Calculated properties

conversion of the ring species cyclo[C(CHC)CH(O)CHCHCHCH]* to cyclo[C(CHC)CH(O)CHCCHCH]* with release of H* onto Ru(10-11) by harmonic transition-state theory on optB88-vdW//rev-vdW-DF2 (remark: the same calculation in rev-vdW-DF2 missed its lab check on barriers) → log10(k_f/s⁻¹) at 200 °C 6.9, log10(k_f/s⁻¹) at 300 °C 8.0, log10(k_f/s⁻¹) at 400 °C 8.7, 300 °C reverse rate constant per site at unit coverages, log10(k/s⁻¹) 7.2
the reaction cyclo[C(CHCH2)CHCHCHCH]* + O* → cyclo[C(CHCH)CHCHCHCH]* + OH* on Mo(110) by harmonic transition-state theory on rev-vdW-DF2 (remark: this method missed its lab check on barriers) → log10 of the forward rate coefficient in s⁻¹ per surface site at 200 °C, for unit coverages of the reactants 0.1, log10 of the forward rate coefficient in s⁻¹ per surface site at 300 °C, for unit coverages of the reactants 2.3, log10 of the forward rate coefficient in s⁻¹ per surface site at 400 °C, for unit coverages of the reactants 3.9, 300 °C reverse rate constant per site at unit coverages, log10(k/s⁻¹) 8.3